Simulation summary

compound; symmetry; case; functional; remark; substitution energy [eV]
As8Hf3Y5; R-3m, no. 166; phosphorus atom occupying an arsenic lattice site (next to 3 Hf and 3 Y), on 1 of 16 sublattice sites; DFT-LDA; doubtful: it includes the strain energy of another functional's geometry; -0.31
LaYIn6; P4/mmm; Tl substituting for In (next to 8 In, 2 La and 2 Y), 1 in 24; r²SCAN+D3(BJ); -; 0.29